compound; symmetry; case; method; remark; result
PtNi3GeSi3; Pm; +2% biaxial strain in the (010) plane, other dimensions held; DFT-PBEsol; -; density of states within about 0.2 eV of the Fermi level 0.336 states/eV per atom
HfZr2TiSi4; Pmm2; at 12 GPa; DFT-PBEsol; -; density of states within about 0.2 eV of the Fermi level 0.458 states/eV per atom
BiTaSe4; P-6m2; +0.75% biaxial strain in the (0001) plane; WC; -; density of states within about 0.2 eV of the Fermi level 0.763 states/eV per atom
NbMn; R-3m; +4.5% shear strain between [1-100] and [0001]; DFT-r2SCAN; -; "density of states within about 0.2 eV of the Fermi level 0.854 states/eV per atom; mean Fermi velocity 5.020 10⁵ m/s; energy relative to the unstrained cell 2.431 meV/atom; shear stress 1.045 GPa"
LiAg3; Pm-3m; -; LDA (VWN); doubtful; "density of states within about 0.2 eV of the Fermi level 0.338 states/eV per atom; mean Fermi velocity 9.378 10⁵ m/s"
AuCu2Sn; Pmmn; -; DFT (LDA); -; density of states within about 0.2 eV of the Fermi level 0.263 states/eV per atom
PtNiSi2; P4mm; -; DFT-r2SCAN; -; "density of states within about 0.2 eV of the Fermi level 0.245 states/eV per atom; mean Fermi velocity 5.873 10⁵ m/s"
K2PbSiO4; Pmmm; -; PBE+D3; -; density of states within about 0.2 eV of the Fermi level 0.256 states/eV per atom